Calculated properties

Compound & Symmetry & Case & Theory & Result \\
\hline
hafnium zirconium titanium nitride (HfZr$_4$Ti$_2$N$_7$) & Cm, #8 & - & PBEsol & density of states N(E) averaged over approximately E$_F$ ± 0.4 eV 0.357 states/eV per atom \\
titanium platinum palladium silicide (TiPtPd$_2$Si$_4$) & Pm, #6 & neutral point defect Si$_\text{Pt}$, 32-atom supercell & LDA & density of states N(E) averaged over approximately E$_F$ ± 0.4 eV 0.418 states/eV per atom \\
molybdenum nickel silicide (MoNiSi) & F$\bar{4}$3m, #216 & neutral point defect V$_\text{Si}$, 24-atom supercell & PBEsol & density of states N(E) averaged over approximately E$_F$ ± 0.4 eV 1.204 states/eV per atom; DOS spin polarization near E$_F$ 6.82 %; largest single-site spin moment (m$_{max}$) 0.170 μ_B \\
AgAl6 & C2/m & Pb substituting for Al (next to 2 Ag and 10 Al), 16.7% Pb & LDA (VWN) & density of states N(E) averaged over approximately E$_F$ ± 0.4 eV 0.396 states/eV per atom \\
cubic PdSe$_2$ & - & - & revPBE & density of states N(E) averaged over approximately E$_F$ ± 0.4 eV 0.557 states/eV per atom \\
TiAu$_4$ intermetallic & C2/m, #12 & point defect Mn$_\text{Ti}$, 1 in every 6 substituted & PBEsol & density of states N(E) averaged over approximately E$_F$ ± 0.4 eV 0.428 states/eV per atom; DOS spin polarization near E$_F$ 6.49 %; total spin magnetic moment of the cell 4.764 μ_B; largest single-site spin moment (m$_{max}$) 4.167 μ_B \\
ordered TiGe$_{0.25}$Si$_{1.75}$ & C2, #5 & - & revPBE & density of states N(E) averaged over approximately E$_F$ ± 0.4 eV 0.365 states/eV per atom \\
ordered PdCd$_{0.5}$Hg$_{1.5}$Al & Pm, #6 & - & PBE & density of states N(E) averaged over approximately E$_F$ ± 0.4 eV 0.336 states/eV per atom \\